Computed values

| formula | space group | case | method | minimum vertical separation between the two lowest conduction bands near the CBM (HSE06, up to 5 eV) [eV] |
|---|---|---|---|---|
| double perovskite Sr2InTaO6 | - | - | HSE | 0.04 |
| Be7HgSi8As4P12 | P1, #1 | carriers: electrons | HSE | 0.02 |